Within DFT-HSE06, Bi$_6$TeO$_{12}$ (space group R$\bar{3}$) is found to have a calculated bandgap of 3.5 eV.

hcp Ru (space group P6$_3$/mmc) was studied in PBEsol+DMFT, where its highest long-lived on-site d-electron moment in the paramagnetic (PM) phase equals 0.057 μB, its instantaneous d-shell moment (maximum over sites) equals 1.585 μB and its quasi-particle mass in units of the bare band mass equals 1.179.

Within r2SCAN+rVV10, Pb$_2$SBr$_2$ (space group R$\bar{3}$m) is found to have a cell volume per atom of 31 Å^3/atom.

Ti$_4$GeC$_2$P (space group P$\bar{6}$m2) (uniaxially strained by -1% along [11$\bar{2}$0]) was studied in PET-MAD-S 1.6 (machine-learned potential), where its cell volume per atom equals 13 Å^3/atom.

Within DFT-r2SCAN, LaTaO4 (space group I41/a) (at 20 GPa) is found to have a calculated bandgap of 4.9 eV.

Cd$_6$HgTe$_7$ (cadmium mercury telluride) (space group R3m) was studied in PET-OMAD-S+D3(BJ) (machine-learned potential), where its E$_{form}$ equals -0.2 eV/atom.

BaNiO2 (space group #63) (+0.8% equibiaxial strain in (100)) was studied in rigid-ion Morse (force field) (remark: doubtful: it relaxed to a cell whose proportions differ from the given one's by over 8%), where its strain energy E$_s$ equals 0.854 meV atom⁻¹ and its average in-plane normal stress (+ tensile, − compressive) equals 0.974 GPa.

Sn$_3$TiS$_6$Se$_2$ (space group R$\bar{3}$m) was studied in PBEsol+DMFT, where its highest long-lived on-site d-electron moment in the paramagnetic (PM) phase equals 0.039 μB and its instantaneous d-shell moment (maximum over sites) equals 1.395 μB.

Within WC, SrRh2O6 (space group P-31m) is found to have a density of states within about 0.2 eV of the Fermi energy of 0.967 states/eV per atom, a spin polarization near E$_F$ of 5.65 % and a largest local magnetic moment (spin contribution) of 0.113 μB.

intermetallic FePd$_6$Co (space group P4/mmm) was studied in PET-OMat-S (machine-learned potential), where its cell volume per atom equals 15 Å^3/atom.

Within DFT (LDA), Ir2NiSn (space group P4/mmm) is found to have a bulk modulus B$_0$ of 269 GPa.

Within TM, ZrHf$_3$S$_6$Se$_2$ (space group C2/m) (remark: doubtful) is found to have an electron band mass of 0.64 m_0.

Within PBEsol+SOC, intermetallic NbIr$_2$Al (space group Fm$\bar{3}$m) is found to have a density of states within about 0.2 eV of the Fermi energy of 1.173 states/eV per atom.

Within MN15-L, intermetallic MgNbRh$_2$ (space group Fm$\bar{3}$m) (in the MgNbFe$_2$ lattice) is found to have a density of states within about 0.2 eV of the Fermi energy of 0.787 states/eV per atom and an average v$_F$ of 2.835 10⁵ m/s.

Ti$_3$SbO$_2$ (space group P$\bar{3}$m1) was studied in MACE-MPA-0 (machine-learned potential), where its isotropic shear modulus μ (Hill approximation) equals 22.13 GPa, its Young's modulus (Voigt–Reuss–Hill average) equals 63.79 GPa, its c$_{11}$ equals 241.6 GPa, its c$_{12}$ equals 155.8 GPa, its c$_{13}$ equals 150.5 GPa and its c$_{33}$ equals 236.6 GPa.

SbOI3 (space group C2/m) was studied in rev-vdW-DF2, where its E$_{form}$ equals -0.6 eV/atom.

intermetallic CaLaGa$_4$ (space group F$\bar{4}$3m) was studied in DFT-PBEsol, where its lowest Γ-point phonon frequency excluding acoustic modes (imaginary reported as negative) equals 97.37 cm^-1.

Within PET-OMAD-S (machine-learned potential), Cd$_3$SeTe$_2$ (space group C222) is found to have an E$_{form}$ of -0.3 eV/atom.

Within MACE-MPA-0 (machine-learned potential), MgSn3N4 (space group I4/mmm) (remark: without LO-TO splitting) is found to have a highest optical phonon frequency at Γ of 275 cm^-1.

Within DFT-r2SCAN, Pb$_3$Se$_4$ (lead selenide) (space group Pbam) is found to have a reflectance R at λ = 589 nm of 29.66 %, a refractive index n (λ = 589 nm) of 3.197, an imaginary part of the refractive index at 589 nm of 0.753, a refractive index n (λ = 193 nm) of 1.065 and an imaginary part of the refractive index at 193 nm of 1.833.

Ag2ZnSiS2Te2 (space group C2) was studied in PET-MAD-S 1.6 (machine-learned potential), where its lowest Γ-point phonon frequency excluding acoustic modes (imaginary reported as negative) equals 42.59 cm^-1.

K$_2$LiSb (potassium lithium antimonide) (space group Cmcm) was studied in DFT-PBEsol (remark: without LO-TO splitting), where its highest optical phonon frequency at Γ equals 451 cm^-1.

PbSnMg$_2$Se$_4$ (lead tin magnesium selenide) (space group R3m) was studied in DFT-r2SCAN, where its harmonic average of the effective mass of holes over crystal directions equals 0.246 m_0.

Within TASK, SrPb3Po4 (space group Pm-3m) (remark: doubtful) is found to have a harmonic average of the effective mass of holes over crystal directions of 0.164 m_0.

Within DFT-PBEsol, CsCl-type AlPd ([111] axis strained by +1%, remaining dimensions unchanged) is found to have a calculated bandgap of 0.0 eV.

tetragonal zircon VBiO$_4$ (space group I4$_1$/amd) was studied in DFT-r2SCAN, where its E$_{form}$ equals -2.1 eV/atom.

IrAuCd2In2 (space group P4/mmm) was studied in DFT (LDA), where its density of states within about 0.4 eV of the Fermi energy equals 0.463 states/eV per atom.

NiCo$_2$HfO$_6$ (nickel cobalt hafnium oxide) (space group R3) (+0.8% biaxial strain parallel to (0001)) was studied in HISS, where its electron band mass equals 1.28 m_0.

BaPd2Te4 (space group P21/m) was studied in DFT-HSE06, where its cell volume per atom equals 32 Å^3/atom.

FeBi$_2$PbO$_6$ (iron bismuth lead oxide) (space group R3) (R3 site ordering, fraction of unlike pairs = 29%) was studied in DFT-r2SCAN, where its cell volume per atom equals 14 Å^3/atom.

Within MS-PBEl, intermetallic BaPdSn$_2$ (space group Pnma) is found to have a density of states within about 0.4 eV of the Fermi energy of 0.418 states/eV per atom.

Ba2SrWO6 (space group C2/m) (+2.25% biaxial strain in the (010) plane) was studied in DFT-PBEsol, where its calculated direct gap E$_g$,dir equals 2.955 eV.